First-principles data

With LDA, we obtain for cubic Cd3PbS4 (space group Pm-3m) (remark: doubtful: it includes the strain energy of another functional's geometry) an energy of mixing from PbS and CdS in the Fm-3m structure of 54.48 meV/atom.